Calculated properties

Crystal, Space group, System, Method, Lowest optical phonon at the zone centre (negative if imaginary) [cm⁻¹]
C₁₄H₁₂F₁₂I₂N₂, "P1̄, No. 2", at 4 GPa, r²SCAN+D3(BJ), 43.18
Ta₂Co₂AlAs, "I4̄2d, No. 122", -, SevenNet-0 (machine-learned potential), 38.32
cubic Laves phase ZrCo₂, -, -, MACE-MPA-0 (machine-learned potential), 104.9
HfPt₃Si₄, "Pm, No. 6", -, PET-OMat-S (machine-learned potential), 65.58
Ta₆MoW₄Ni, "Imm2, No. 44", -, MACE-MPA-0 (machine-learned potential), 96.46
Ti2N2O, P-3m1, -, MACE-MPA-0 (machine-learned potential), -105.5
InGaP₂, "P3m1, No. 156", -, MACE-MPA-0 (machine-learned potential), 68.76
HfZr₂S₂Se₄, "P3m1, No. 156", -, vdW-DF2, 15.06
Fe2CoNi5, Pmmm, -, MEAM (force field), 148.5
Bi₂Se₃S, "Cm, No. 8", -, SevenNet-0+D3(BJ) (machine-learned potential), 22.42
AlGa, "R3̄m, No. 166", "-1.5% (0001) biaxial strain, out-of-plane dimension fixed", LDA, 96.02
Sc₃Au₂Zn₂Ge₂, "Cm, No. 8", -, SevenNet-0 (machine-learned potential), 34.57
Ga₃AlN₃P, "R3m, No. 160", -, SevenNet-l3i5+D3(BJ) (machine-learned potential), 138.8
Mg2Pt2ZnIn, P-4m2, -, MACE-MPA-0 (machine-learned potential), 61.22
TiTaNiAl₅, "P2, No. 3", -, PET-OMat-S (machine-learned potential), 97.09
Pd₂AuIn₄, "C2/m, No. 12", -, HSE06, 60.86
ZrPt5Cu2, I4/mmm, -, SevenNet-l3i5 (machine-learned potential), 76.94
Sr₂PtLi, "R3m, No. 160", -, PET-MAD-S 1.6 (machine-learned potential), 68.86
BaSrPBr, R3m, -, PET-OMat-S (machine-learned potential), 56.93
Ba₂AgMg₄Al₃, "P4̄m2, No. 115", -, HSE06, -46.96
K₅AuAs₂, "R3̄m, No. 166", -, PBEsol, 48.96
Ir₄CuAl₃, "Pmmm, No. 47", -, PBEsol, 61.35
BaPtSi₃, "I4mm, No. 107", -, r²SCAN, 117.6
Ti₂RhNi₈, "C2/m, No. 12", -, MACE-MPA-0 (machine-learned potential), 123.3